Within harmonic transition-state theory on RPBE//rev-vdW-DF2, the bond-breaking step SiH4* → SiH3* + H* on silicon-precovered molybdenum (321), 5.4 Si nm⁻² (1.11 nm² cell) (remark: an adsorbed state may be short-lived; it may split as it lands) is found to have a base-10 logarithm of the forward reaction rate constant in s⁻¹ at 200 °C of 12.8, a base-10 logarithm of the forward reaction rate constant in s⁻¹ at 300 °C of 12.8 and a base-10 logarithm of the forward reaction rate constant in s⁻¹ at 400 °C of 12.8.
the reaction HCOOH* → CHOH* + O* on Ir(211) precovered with 1.6 (EtCp) per nm² (1.82 nm² cell) was studied in harmonic transition-state theory on optB88-vdW//rev-vdW-DF2 (remark: the same calculation in rev-vdW-DF2 missed its lab check on clean surfaces' barriers), where its base-10 logarithm of the forward reaction rate constant in s⁻¹ at 200 °C equals 5.6, its base-10 logarithm of the forward reaction rate constant in s⁻¹ at 300 °C equals 6.8, its base-10 logarithm of the forward reaction rate constant in s⁻¹ at 400 °C equals 7.7 and its log10 of the site-normalized backward rate constant in s⁻¹ at unit coverages, 300 °C equals 1.1.
Within harmonic transition-state theory on optB88-vdW//rev-vdW-DF2, the reaction RhF6* → RhF5* + F* on Rh(111) precovered with 9.9 H per nm² (1.01 nm² cell) (remark: the same calculation in rev-vdW-DF2 missed its lab check on clean surfaces' barriers; may be too fast, as any rise to the separated fragments isn't counted) is found to have a base-10 logarithm of the forward reaction rate constant in s⁻¹ at 200 °C of 6.1, a base-10 logarithm of the forward reaction rate constant in s⁻¹ at 300 °C of 7.3 and a base-10 logarithm of the forward reaction rate constant in s⁻¹ at 400 °C of 8.2.
Within harmonic transition-state theory on RPBE//rev-vdW-DF2, Al–acac bond scission in Al(acac)(CH3)2* yielding Al(CH3)2* + acac* on Ru(10-11) (acac: acetylacetonate) (remark: the path may rise further; only an estimate, as no saddle converged) is found to have a base-10 logarithm of the forward reaction rate constant in s⁻¹ at 200 °C of -1.3, a base-10 logarithm of the forward reaction rate constant in s⁻¹ at 300 °C of 1.5, a base-10 logarithm of the forward reaction rate constant in s⁻¹ at 400 °C of 3.4, a log10 of the site-normalized backward rate constant in s⁻¹ at unit coverages, 300 °C of 4.0 and a log10 of the reaction probability per incident gas molecule at 300 °C of -15.9.
the reaction Co(Me-amd)2* → Co(Me-amd)* + Me-amd* on Si-terminated CoSi2(111) precovered with 5.4 CH3 per nm² (1.49 nm² cell, Me-amd: N,N'-dimethylacetamidinate) was studied in harmonic transition-state theory on optB88-vdW//rev-vdW-DF2 (remark: the same calculation in rev-vdW-DF2 missed its lab check on clean surfaces' barriers; the surface itself rearranges; an adsorbed state may be short-lived; the barrier may be far too high, as the path may not begin at the reactant's lowest pose; the barrier may be far too high, as the top wasn't joined to the reactant; no saddle, as the path falls straight to the products; may be too fast, as any rise to the separated fragments isn't counted), where its base-10 logarithm of the forward reaction rate constant in s⁻¹ at 200 °C equals 10.6, its base-10 logarithm of the forward reaction rate constant in s⁻¹ at 300 °C equals 11.0 and its base-10 logarithm of the forward reaction rate constant in s⁻¹ at 400 °C equals 11.3.
the reaction Cu(dmap)2* → Cu(CH3N(CH3)CH2CH(CH2)O)(dmap)* + H* on Al-terminated θ-CuAl2(001) precovered with 21.9 Cu per nm² (1.83 nm² cell, dmap: 1-dimethylamino-2-propoxide) was studied in harmonic transition-state theory on RPBE//rev-vdW-DF2 (remark: the surface itself rearranges; a bond is so stretched that an adsorbate may be little more than its pieces; the layer has a lower arrangement that the search missed; the layer is metastable; may be too fast, as any rise to the separated fragments isn't counted), where its base-10 logarithm of the forward reaction rate constant in s⁻¹ at 200 °C equals -6.6, its base-10 logarithm of the forward reaction rate constant in s⁻¹ at 300 °C equals -3.2 and its base-10 logarithm of the forward reaction rate constant in s⁻¹ at 400 °C equals -0.9.
the reaction C2H5* → CH3CH* + H* on Al-terminated Al3Ti(110) precovered with 10.7 C per nm² (1.4 nm² cell) was studied in harmonic transition-state theory on r2SCAN+rVV10//rev-vdW-DF2 (remark: the same calculation in rev-vdW-DF2 missed its lab check on clean surfaces' barriers; the surface itself rearranges; the layer rearranges into a lower form than its reference; the layer has a lower arrangement that the search missed; the barrier may be too high, as the path starts above the reactants' lowest state; counts from the reactant's rearranged layer; the top may be too high, as its layer is in a higher form than the reactant's; may include a further rebuilding of the surface), where its base-10 logarithm of the forward reaction rate constant in s⁻¹ at 200 °C equals -6.4, its base-10 logarithm of the forward reaction rate constant in s⁻¹ at 300 °C equals -3.1 and its base-10 logarithm of the forward reaction rate constant in s⁻¹ at 400 °C equals -0.8.
Within harmonic transition-state theory on r2SCAN+rVV10//rev-vdW-DF2, the elementary step AlH3I* → AlH2I* + H* on the Al/Cu-terminated η2-CuAl(001) surface, with cell axes ordered b < c < a (remark: the same calculation in rev-vdW-DF2 missed its lab check on barriers) is found to have a base-10 logarithm of the forward reaction rate constant in s⁻¹ at 200 °C of 7.4, a base-10 logarithm of the forward reaction rate constant in s⁻¹ at 300 °C of 8.5, a base-10 logarithm of the forward reaction rate constant in s⁻¹ at 400 °C of 9.2 and a log10 of the site-normalized backward rate constant in s⁻¹ at unit coverages, 300 °C of 10.8.